DFT results

crystal	symmetry	functional	shear modulus μ [GPa]	elastic modulus (E) [GPa]
BaNbO₁₆I₅	Cc	r2SCAN+rVV10	21	53
Cu₂MgSi₂	I4/mmm	r2SCAN	32	87